Computed values

Cd₃HgTl₄Cl₄ (I4̄2m) by hybrid DFT (HSE06) → volume 32 Å^3/atom
La₂AgIn₃ (P3m1), pressure: 4.5 GPa by hybrid DFT (HSE06) → volume 26 Å^3/atom